First-principles data

PBEsol + non-self-consistent spin-orbit coupling on rescaled r²SCAN geometries predicts that a free-standing 0.94 nm diameter [100] nanowire of PtAl2 (Fm-3m) (24 atoms per repeat, as Al16Pt8, 300 K, current along the wire) (remark: not checked against measurements) has a ballistic Landauer conductance of 5.03 G₀, a ballistic electrical conductance divided by cross-section area of 0.561 ×10¹⁵ S/m², a ballistic G/A as a fraction of the bulk value of 0.645 and a CRTA conductivity divided by the bulk value at identical τ of 0.334.